Calculated properties

When Cs2Pd3S4 (space group Fmmm) is calculated with r2SCAN+rVV10, the Cs rms displacement from equilibrium along a, ⟨u_a²⟩^(1/2), at 298 K is 0.142 Å, the √⟨u_b²⟩ of Cs at 298 K is 0.144 Å, the rms vibrational amplitude of cesium in the c direction at 298 K is 0.148 Å, the Pd rms displacement from equilibrium along a, ⟨u_a²⟩^(1/2), at 298 K is 0.107 Å, the √⟨u_b²⟩ of Pd at 298 K is 0.100 Å and the rms vibrational amplitude of palladium in the c direction at 298 K is 0.130 Å.
We ran r2SCAN+rVV10 on ordered BaAs0.5P0.5 (space group Cm) and found that its P rms displacement from equilibrium along a, ⟨u_a²⟩^(1/2), at 298 K is 0.111 Å, its √⟨u_b²⟩ of P at 298 K is 0.119 Å and its rms vibrational amplitude of phosphorus in the c direction at 298 K is 0.120 Å.
When CuHg2BSe4 (space group I-4) is calculated with r²SCAN, the rms vibrational amplitude of selenium in the c direction at 298 K is 0.114 Å and the rms displacement of Se perpendicular to c at 298 K is 0.104 Å.
When Sc4ZrN4 (space group I4/m) is calculated with r²SCAN, the rms vibrational amplitude of scandium in the c direction at 298 K is 0.056 Å, the rms displacement of Sc perpendicular to c at 298 K is 0.057 Å, the rms vibrational amplitude of zirconium in the c direction at 298 K is 0.067 Å, the rms displacement of Zr perpendicular to c at 298 K is 0.054 Å, the rms vibrational amplitude of nitrogen in the c direction at 298 K is 0.064 Å and the rms displacement of N perpendicular to c at 298 K is 0.064 Å.
We ran r2SCAN+rVV10 on ordered Sr0.25Ca0.75Se (space group Cmmm) and found that its Se rms displacement from equilibrium along a, ⟨u_a²⟩^(1/2), at 298 K is 0.091 Å, its √⟨u_b²⟩ of Se at 298 K is 0.091 Å and its rms vibrational amplitude of selenium in the c direction at 298 K is 0.091 Å.
We ran r2SCAN+rVV10 on LaAlTe3 (space group C2/m) and found that its La rms displacement from equilibrium along a, ⟨u_a²⟩^(1/2), at 298 K is 0.118 Å, its √⟨u_b²⟩ of La at 298 K is 0.110 Å, its rms vibrational amplitude of lanthanum in the c direction at 298 K is 0.110 Å, its Al rms displacement from equilibrium along a, ⟨u_a²⟩^(1/2), at 298 K is 0.114 Å, its √⟨u_b²⟩ of Al at 298 K is 0.106 Å and its rms vibrational amplitude of aluminum in the c direction at 298 K is 0.138 Å.
We ran r2SCAN+rVV10 on HgBeTe2 (space group Pmc2_1) and found that its Te rms displacement from equilibrium along a, ⟨u_a²⟩^(1/2), at 298 K is 0.114 Å, its √⟨u_b²⟩ of Te at 298 K is 0.114 Å and its rms vibrational amplitude of tellurium in the c direction at 298 K is 0.106 Å.
We ran r²SCAN on Zr5Ge4 (space group P41212) and found that its rms vibrational amplitude of zirconium in the c direction at 298 K is 0.067 Å, its rms displacement of Zr perpendicular to c at 298 K is 0.067 Å, its rms vibrational amplitude of germanium in the c direction at 298 K is 0.072 Å and its rms displacement of Ge perpendicular to c at 298 K is 0.071 Å.
We ran r2SCAN+U on Ba2CrNbO6 (space group P6_3/mmc) and found that its rms vibrational amplitude of oxygen in the c direction at 298 K is 0.079 Å and its rms displacement of O perpendicular to c at 298 K is 0.080 Å.
We ran r2SCAN+U on BiNiIrO6 (space group P42nm) and found that its rms vibrational amplitude of bismuth in the c direction at 298 K is 0.052 Å, its rms displacement of Bi perpendicular to c at 298 K is 0.063 Å, its rms vibrational amplitude of nickel in the c direction at 298 K is 0.057 Å, its rms displacement of Ni perpendicular to c at 298 K is 0.067 Å, its rms vibrational amplitude of iridium in the c direction at 298 K is 0.047 Å and its rms displacement of Ir perpendicular to c at 298 K is 0.053 Å.
When K2LiAlP2 (space group Ibam) is calculated with r²SCAN, the K rms displacement from equilibrium along a, ⟨u_a²⟩^(1/2), at 298 K is 0.129 Å, the √⟨u_b²⟩ of K at 298 K is 0.133 Å, the rms vibrational amplitude of potassium in the c direction at 298 K is 0.132 Å, the Li rms displacement from equilibrium along a, ⟨u_a²⟩^(1/2), at 298 K is 0.127 Å, the √⟨u_b²⟩ of Li at 298 K is 0.134 Å and the rms vibrational amplitude of lithium in the c direction at 298 K is 0.130 Å.
We ran r²SCAN on NaY(PO4)F (space group C2/m) and found that its F rms displacement from equilibrium along a, ⟨u_a²⟩^(1/2), at 298 K is 0.079 Å, its √⟨u_b²⟩ of F at 298 K is 0.133 Å and its rms vibrational amplitude of fluorine in the c direction at 298 K is 0.089 Å.
When hexagonal hafnium diboride is calculated with r²SCAN, the rms vibrational amplitude of hafnium in the c direction at 298 K is 0.043 Å, the rms displacement of Hf perpendicular to c at 298 K is 0.041 Å, the rms vibrational amplitude of boron in the c direction at 298 K is 0.061 Å and the rms displacement of B perpendicular to c at 298 K is 0.055 Å.
When YGe (space group Pnma) is calculated with r²SCAN, the Y rms displacement from equilibrium along a, ⟨u_a²⟩^(1/2), at 298 K is 0.074 Å, the √⟨u_b²⟩ of Y at 298 K is 0.075 Å, the rms vibrational amplitude of yttrium in the c direction at 298 K is 0.073 Å, the Ge rms displacement from equilibrium along a, ⟨u_a²⟩^(1/2), at 298 K is 0.077 Å, the √⟨u_b²⟩ of Ge at 298 K is 0.079 Å and the rms vibrational amplitude of germanium in the c direction at 298 K is 0.083 Å.
We ran r2SCAN+rVV10 on CsVS2 (space group C2/c) and found that its S rms displacement from equilibrium along a, ⟨u_a²⟩^(1/2), at 298 K is 0.139 Å, its √⟨u_b²⟩ of S at 298 K is 0.148 Å and its rms vibrational amplitude of sulfur in the c direction at 298 K is 0.112 Å.
We ran r²SCAN on LaAlSi2 (space group P-3m1) and found that its rms vibrational amplitude of lanthanum in the c direction at 298 K is 0.074 Å, its rms displacement of La perpendicular to c at 298 K is 0.080 Å, its rms vibrational amplitude of aluminum in the c direction at 298 K is 0.089 Å, its rms displacement of Al perpendicular to c at 298 K is 0.088 Å, its rms vibrational amplitude of silicon in the c direction at 298 K is 0.087 Å and its rms displacement of Si perpendicular to c at 298 K is 0.085 Å.
We ran r²SCAN on Sr4N2S (space group Cmcm) and found that its S rms displacement from equilibrium along a, ⟨u_a²⟩^(1/2), at 298 K is 0.093 Å, its √⟨u_b²⟩ of S at 298 K is 0.106 Å and its rms vibrational amplitude of sulfur in the c direction at 298 K is 0.124 Å.
When Ag6CrSiO8 (space group I4_1/amd) is calculated with r²SCAN, the rms vibrational amplitude of oxygen in the c direction at 298 K is 0.124 Å and the rms displacement of O perpendicular to c at 298 K is 0.119 Å.
When Zr2TiO6 (space group P4_2/mnm) is calculated with r²SCAN, the rms vibrational amplitude of zirconium in the c direction at 298 K is 0.059 Å, the rms displacement of Zr perpendicular to c at 298 K is 0.079 Å, the rms vibrational amplitude of titanium in the c direction at 298 K is 0.064 Å, the rms displacement of Ti perpendicular to c at 298 K is 0.086 Å, the rms vibrational amplitude of oxygen in the c direction at 298 K is 0.070 Å and the rms displacement of O perpendicular to c at 298 K is 0.080 Å.
When Cu4O(PO4)2 (space group Pnma) is calculated with r²SCAN, the Cu rms displacement from equilibrium along a, ⟨u_a²⟩^(1/2), at 298 K is 0.069 Å, the √⟨u_b²⟩ of Cu at 298 K is 0.100 Å, the rms vibrational amplitude of copper in the c direction at 298 K is 0.106 Å, the P rms displacement from equilibrium along a, ⟨u_a²⟩^(1/2), at 298 K is 0.059 Å, the √⟨u_b²⟩ of P at 298 K is 0.073 Å and the rms vibrational amplitude of phosphorus in the c direction at 298 K is 0.081 Å.
We ran r2SCAN+rVV10 on SrCa2SnSe4 (space group P2/m) and found that its Sr rms displacement from equilibrium along a, ⟨u_a²⟩^(1/2), at 298 K is 0.103 Å, its √⟨u_b²⟩ of Sr at 298 K is 0.093 Å, its rms vibrational amplitude of strontium in the c direction at 298 K is 0.097 Å, its Ca rms displacement from equilibrium along a, ⟨u_a²⟩^(1/2), at 298 K is 0.102 Å, its √⟨u_b²⟩ of Ca at 298 K is 0.099 Å and its rms vibrational amplitude of calcium in the c direction at 298 K is 0.102 Å.
We ran r2SCAN+U on LaFe2SnO6 (space group P1) and found that its Sn rms displacement from equilibrium along a, ⟨u_a²⟩^(1/2), at 298 K is 0.060 Å, its √⟨u_b²⟩ of Sn at 298 K is 0.060 Å, its rms vibrational amplitude of tin in the c direction at 298 K is 0.066 Å, its O rms displacement from equilibrium along a, ⟨u_a²⟩^(1/2), at 298 K is 0.081 Å, its √⟨u_b²⟩ of O at 298 K is 0.082 Å and its rms vibrational amplitude of oxygen in the c direction at 298 K is 0.087 Å.
When Nb6Co7 mu phase is calculated with r²SCAN, the rms vibrational amplitude of niobium in the c direction at 298 K is 0.070 Å, the rms displacement of Nb perpendicular to c at 298 K is 0.071 Å, the rms vibrational amplitude of cobalt in the c direction at 298 K is 0.070 Å and the rms displacement of Co perpendicular to c at 298 K is 0.066 Å.
We ran r2SCAN+rVV10 on BaAsF (space group Cmcm) and found that its F rms displacement from equilibrium along a, ⟨u_a²⟩^(1/2), at 298 K is 0.107 Å, its √⟨u_b²⟩ of F at 298 K is 0.126 Å and its rms vibrational amplitude of fluorine in the c direction at 298 K is 0.111 Å.